DFT results

Q: What does DFT-LDA give for Ba4Pd4Li3AgZn4 (R3m) (remark: doubtful: it includes the strain energy of another functional's geometry)?
A: The energy of mixing from BaPdAgZn and BaPdLiZn in the R3m structure is -4.662 meV/atom.